Mo₃N₂ (space group R3̄m), dilute Pt solute | DFT-r2SCAN | heat of solution of platinum on the molybdenum sublattice 0.49 eV | heat of solution of platinum on the molybdenum sublattice at the solubility limit 1.19 eV | ΔV per Pt-for-Mo substitution 1.0 Å³